[ωB97X-D3(BJ)] the gas-phase silylation RuF5 + SiH4 → Ru(SiH3)F4 + HF: d(H–F) of the new bond in the second product = 0.93 Å, Mayer bond order (MBO) of the newly formed H–F bond in the second product = 0.97
[DFT-HSE06] 2H-WSe2 [P63/mmc], Cr on W's site (remark: this method missed its lab check): most positive thermodynamically stable charge state = 0.00 e, lowest stable charge state = -1 e
[scalar-relativistic MP2] isolated neutral Zr–Tc atom pair, lowest electronic state found, classical scattering, repulsive part of the potential, vs. center-of-mass energy (remark: not checked against measurements; less sure, as one determinant describes the pair poorly; far from CCSD(T), as second order isn't enough): cross section for momentum transfer at an energy of 100 eV = 4.35 Å², cross section for momentum transfer at an energy of 300 eV = 2.97 Å², cross section for momentum transfer at an energy of 1000 eV = 1.73 Å², cross section for momentum transfer at an energy of 3000 eV = 0.904 Å²
[DFT-PBEsol] D022 Al₃Ti [I4/mmm, #139], structure optimized with r2SCAN: ρλ along the a axis at constant λ = 14.1 ×10⁻¹⁶ Ω m², product of bulk resistivity and electron mean free path for current along c, with constant mean free path = 15.1 ×10⁻¹⁶ Ω m², ρλ product (constant mean free path, from the direction-averaged conductivity) = 14.4 ×10⁻¹⁶ Ω m²
[DFT-PBEsol] (0001)-oriented β-Si₃N₄ with 6.0 NH₂ and 6.0 NH surface species per nm², band of the N-H stretch of weakly hydrogen-bonded NH bonded to two Si (one mode per cell) at the reacting site before the step N-H* + SiMe2(NMe2)2 → N-SiMe(NMe2)2* + CH4, slab model with a cell area of 1.5 nm² (remark: such values missed their lab check in r2SCAN+rVV10): band position (harmonic approximation) = 3162 cm⁻¹
[DFT-PBEsol] H/Si(001)-(2×1) (fully covered apart from the reacting sites), band of the bend of SiH bonded to Cl and two Si (the higher in wavenumber of 2 such; one mode per cell) at the reacting site before the step Cl* + H* → HCl(g) (with both atoms from the first of two neighbouring top atoms that aren't dimerised (SiH-Cl and GeH-H); each site atom also has an outer H), slab model with a cell area of 2.4 nm² (remark: not checked against measurements): IR band intensity per simulation cell (electric field along the surface normal) = 13 km/mol
[PBE0-D3(BJ)//ωB97X-D3(BJ)] gas-phase dissociative ionization e⁻ + n-C6H14 → CH3CHCH2CH2CH2CH3⁺ + H + 2 e⁻, parent molecule: hexane: thermodynamic threshold (T = 0 K) = 10.97 eV
[transition-state theory on r2SCAN+rVV10] amorphous HfO₂ with 6.7 OH/nm², reaction C3H9OSi* + H* → C3H10OSi at a full inhibitor layer of (dimethylamino)trimethylsilane (bound by SiMe3(NMe2) + H* → SiC3H9* + C2H7N; 2.5 per nm²), 1.19 nm² periodic slab model (remark: this method missed its lab check on layers' densities and losses; one patch of a glass that a learned potential made): Arrhenius E_a,fwd at 250 °C = 0.71 eV, log10 A_fwd (pre-exponential in s⁻¹, T = 250 °C) = 12.4, decadic logarithm of the rate constant for the forward step in s⁻¹ at 250 °C = 5.6, E_a,des of the gaseous product at 250 °C (Arrhenius) = 1.41 eV, log10 of the prefactor of desorption of the gaseous product in s⁻¹ at 250 °C = 18.4, log10 of the first-order rate constant for desorption of the gaseous product in s⁻¹ at 250 °C = 4.9
[r2SCAN+rVV10] Ca and Hf co-doped wurtzite GaN (16.7% and 16.7% of cation sites, respectively), (0001) film, -2% biaxial strain, one Ga₃₂Ca₈Hf₈N₄₈ SQS, single-domain: e33^clamped-ion = -0.89 C/m², internal-relaxation part of the piezoelectric stress coefficient e33 = 1.77 C/m², clamped-ion elastic stiffness C33 = 380 GPa
[r2SCAN+rVV10] CoSi₂/AlN/CoSi₂ stack in short circuit ((0001)-oriented wurtzite film, Si-terminated (111) electrodes), 8 cation layers thick, fluorite-structure CoSi₂ strained to match the film, single domain with abrupt interfaces (remark: not checked against measurements; an electrode reconstructed): P_z(film center)/P_z(bulk) = 101 %
[DFT-HSE06] zinc-blende SiGe, O-H pair (Oᵢ–Hᵢ), an ordered alloy, charge 0, spin 1/2, about Cs symmetry, nucleus: Si with 4 Ge at 2.38 to 2.40 Å, 2.38 Å from the atom with the most spin (remark: this charge is never the stable one): net unpaired spin inside the atomic Voronoi polyhedron = 0.059 electrons, integrated s spin density inside the atomic PAW sphere = 0.003 electrons, l = 1 component of the spin population in the atom's PAW sphere = 0.010 electrons, N_d↑ − N_d↓ in the atom's PAW sphere = 0.005 electrons
[CCSD(T)//ωB97X-D3(BJ)] dissociative electron attachment to gas-phase BCl₂I yielding I⁻ and BCl₂ (remark: not checked against measurements): thermodynamic threshold (T = 0 K) = 0.42 eV